{"compound": "monoclinic Pt2Ni2GeSi3", "space_group": "Pm, monoclinic", "system": "-0.8% biaxial strain in the (100) plane", "method": "DFT (PBEsol)", "average volume per atom [A^3/atom]": 13.8}
{"compound": "monoclinic lithium titanium oxide Li2TiO3", "space_group": "C2/c, monoclinic", "method": "rigid-ion Morse (force field)", "average volume per atom [A^3/atom]": 8.9}
{"compound": "cubic ReO3", "method": "DFT (PBE)", "mean magnitude of the group velocity on the Fermi surface [10⁵ m/s]": 8.545}
{"compound": "tetragonal lanthanum gadolinium copper oxide LaGdCuO4", "space_group": "I4mm, tetragonal", "system": "+0.75% biaxial strain in the (001) plane", "method": "DFT (PBE)", "a-axis lattice constant [Å]": 3.993, "c [Å]": 12.27, "crystal density [g/cc]": 7.191, "mean nearest-neighbor separation [Å]": 2.184, "min. Cu–1NN distance [Å]": 1.997, "maximum distance from Cu to its first-shell neighbors [Å]": 1.997}
{"compound": "orthorhombic PbGe2Te3", "space_group": "Immm, orthorhombic", "method": "DFT (r2SCAN)", "electron effective mass [m_0]": 0.08}
{"compound": "trigonal LiPS2", "space_group": "P-3m1, trigonal", "method": "DFT (PBEsol)", "formation enthalpy [eV/atom]": -0.51}
{"compound": "monoclinic scandium aluminum nitride Sc5AlN6", "space_group": "C2/m, monoclinic", "method": "DFT (r2SCAN)", "average Al-site bond length (6 nearest neighbors) [Å]": 2.159}
{"compound": "RhNi2Cu2", "space_group": "I4/mmm", "system": "on the lattice of CoNi2Cu2", "method": "DFT (PBEsol)", "electronic DOS in a window of about ±0.2 eV centered on the Fermi energy [states/eV per atom]": 1.316, "spin polarization around the Fermi energy [%]": -47.95, "maximum spin magnetic moment on a single atom [μB]": 0.534}
{"compound": "ZnGeN2", "space_group": "P-6m2", "method": "PBE+D3(BJ)", "electronic DOS in a window of about ±0.2 eV centered on the Fermi energy [states/eV per atom]": 0.368, "mean magnitude of the group velocity on the Fermi surface [10⁵ m/s]": 3.278}
{"compound": "cubic TiCo2Be intermetallic", "space_group": "Fm-3m, cubic", "system": "+2.25% biaxial strain in the (110) plane", "method": "PET-OMat-S (machine-learned potential)", "strain energy [meV/atom]": 11.16, "avg. in-plane stress (+ = tension) [GPa]": 6.941}
{"compound": "monoclinic lanthanum yttrium lutetium oxide LaYLu2O6", "space_group": "Pm, monoclinic", "system": "+1% uniaxial strain along [100]", "method": "DFT (PBE)", "electron effective mass [m_0]": 0.56}
{"compound": "monoclinic GeSi2Sb4", "space_group": "P2_1/m, monoclinic", "method": "DFT (PBEsol)", "average Sb-site bond length (3 nearest neighbors) [Å]": 2.682}
{"compound": "Ga4TeSe3", "space_group": "P3m1", "system": "+0.8% biaxial strain in the (0001) plane", "method": "PBE+D3(BJ)", "average volume per atom [A^3/atom]": 26.0}
{"compound": "orthorhombic SiSn", "space_group": "Pmma, orthorhombic", "system": "-1.5% biaxial strain in the (001) plane", "method": "GFN1-xTB (tight binding)", "minimum optical phonon frequency ω_min at the Γ point (imaginary modes negative) [cm⁻¹]": 10.76}
{"compound": "orthorhombic hafnium niobium titanium oxide HfNb2TiO8", "space_group": "Cmm2, orthorhombic", "system": "+4.5% biaxial strain in the (010) plane", "method": "DFT (PBEsol)", "maximum distance from Nb to its first-shell neighbors [Å]": 2.235, "strain component in the direction normal to (010) [%]": -1.983}
{"compound": "tetragonal hafnium niobium nitride Hf4NbN5", "space_group": "I4/mmm, tetragonal", "method": "DFT (r2SCAN)", "remark": "doubtful: it includes the strain energy of another functional's geometry", "formation enthalpy [eV/atom]": -1.81}
{"compound": "monoclinic NaP2BiSe6", "space_group": "P2_1, monoclinic", "method": "DFT (PBE)", "hole effective mass (harmonic mean over directions) [m_0]": 1.294}
{"compound": "rhombohedral tungsten titanium carbide WTiC", "space_group": "R3m, rhombohedral", "method": "DFT (PBEsol)", "electronic DOS in a window of about ±0.2 eV centered on the Fermi energy [states/eV per atom]": 0.703, "mean magnitude of the group velocity on the Fermi surface [10⁵ m/s]": 2.597}
{"compound": "monoclinic manganese zinc oxide Mn4ZnO8", "space_group": "C2/m, monoclinic", "system": "+2.4% biaxial strain in the (001) plane", "method": "DFT (PBE)", "a-axis lattice constant [Å]": 10.24, "unit cell dimension b [Å]": 5.995, "c [Å]": 6.022, "crystal density [g/cc]": 4.513, "mean nearest-neighbor separation [Å]": 1.960, "min. O–1NN distance [Å]": 1.921}
{"compound": "BaCoFeAs2", "space_group": "I-4m2", "method": "PW91", "remark": "doubtful: it includes the strain energy of another functional's geometry", "formation enthalpy [eV/atom]": -0.52}
{"compound": "hexagonal Mg5In intermetallic", "space_group": "P-62m, hexagonal", "system": "+1.5% uniaxial strain along [0001]", "method": "PET-MAD-S 1.6 (machine-learned potential)", "average volume per atom [A^3/atom]": 22.7}
{"compound": "CsPbCl3", "space_group": "R3m", "method": "DFT (PBEsol)", "crystal density [g/cc]": 4.194, "mean nearest-neighbor separation [Å]": 3.028, "a-axis lattice constant [Å]": 7.936, "c [Å]": 9.721, "average Pb-site bond length (3 nearest neighbors) [Å]": 2.805, "experimental value": "CsPbCl3 (cubic perovskite, Pm-3m): density = 4.168 g/cm³ (323 K, X-ray)"}
{"compound": "tetragonal barium strontium fluoride BaSrF4", "space_group": "P4/nmm, tetragonal", "method": "PBE0", "theoretical band gap [eV]": 9.55}
{"compound": "Cd4Te3Se", "space_group": "P-43m", "system": "+1.8% shear strain between [001] and [110]", "method": "DFT (PBEsol)", "hole effective mass (harmonic mean over directions) [m_0]": 0.136, "strain energy [meV/atom]": 0.684, "τ_shear [GPa]": 0.360}